Calculated properties

- K2AgMg4Ga4NOF24(100) in #6: DFT-r2SCAN (remark: may be polar) surface energy γ 0.5 J/m^2
- Mg7Ga4 in P-6m2, (20-21) surface: DFT-r2SCAN surface energy γ 0.8 J/m^2